Computed values

At the r2SCAN level, RbNaMgSb (space group P4/nmm) shows a width of the transparency window above the lowest plasmon of 0.59 eV, an energy width of the hyperbolic regime of 0.76 eV, a chroma C* of 7, a L* colour parameter of 63, a CIELAB red–green component of -4 and a b* component in CIE L*a*b* color space of -6.
According to r2SCAN, Ga₂Bi₇O₁₁ (space group #9) has a width of the transparency window above the lowest plasmon of 0.00 eV, an energy width of the hyperbolic regime of 0.54 eV, a chroma C* of 7, a L* colour parameter of 56, a CIELAB red–green component of 2 and a b* component in CIE L*a*b* color space of -7.